amorphous SiO2 with 4.1 OH/nm², (diisopropylamino)silane adsorbed, in-plane cell area 1.45 nm² by ωB97M-V//r2SCAN+rVV10 (remark: not checked against measurements; one patch of a glass that a learned potential made; the reference surface relaxed to a lower form; the slab has a lower form) → non-dissociative adsorption energy (negative if bound) -1.09 eV
amorphous Al2O3 with 7.2 OH/nm², butanal adsorbed, in-plane cell area 1.11 nm² by optB88-vdW//r2SCAN+rVV10 (remark: not checked against measurements; includes a surface proton's move; one patch of a glass that a learned potential made; the slab has a lower form) → non-dissociative adsorption energy (negative if bound) -1.19 eV
β-Si3N4(0001) surface with OH and NH densities of 6.0 and 6.0 nm⁻², respectively, Mo(CO)6 adsorbed, in-plane cell area 1.50 nm² by HSE06-D3(BJ)//r2SCAN+rVV10 (remark: not checked against measurements; the slab has a lower form) → non-dissociative adsorption energy (negative if bound) -0.66 eV
bare TiN(100), RuO4 adsorbed on a full inhibitor layer of 1,3-dimethylimidazol-2-ylidene (bound by IMe → C5H7N2* + ½ H2; 3.4 per nm²), less one molecule per cell,, 1.78 nm² cell by rev-vdW-DF2//r2SCAN+rVV10 (remark: not checked against measurements; its electronic state is in doubt) → non-dissociative adsorption energy (negative if bound) -6.17 eV
bare W(110) surface, H2O adsorbed on a full inhibitor layer of hexanethiol (bound by HexSH → C6H13S* + ½ H2; 6.1 per nm²), in-plane cell area 1.48 nm² by optB88-vdW//r2SCAN+rVV10 (remark: r2SCAN+rVV10 missed its lab check on layers' densities and losses; includes a rearrangement of the surface; the reference surface relaxed to a lower form) → non-dissociative adsorption energy (negative if bound) -0.12 eV
bare Ru(0001) surface, methoxo(methyl)bis(methylcyclopentadienyl)hafnium adsorbed on a full inhibitor layer of butanethiol (bound by BuSH → C4H9S* + ½ H2; 5.7 per nm²), in-plane cell area 1.57 nm² by optB88-vdW//r2SCAN+rVV10 (remark: not checked against measurements) → non-dissociative adsorption energy (negative if bound) -0.83 eV
bare Mo(110) surface, MoCl5 adsorbed on a full inhibitor layer of isopropanol (bound by iPrOH → C3H7O* + ½ H2; 3.9 per nm²), in-plane cell area 1.54 nm² by optB88-vdW//r2SCAN+rVV10 (remark: not checked against measurements; the inhibitors move aside, over an unknown barrier) → non-dissociative adsorption energy (negative if bound) -4.27 eV
bare Cu(111) surface, H2O adsorbed on a full inhibitor layer of ethanethiol (bound by EtSH → C2H5S* + ½ H2; 6.1 per nm²), in-plane cell area 1.48 nm² by r2SCAN+rVV10 (remark: this method missed its lab check on layers' densities and losses) → non-dissociative adsorption energy (negative if bound) -0.14 eV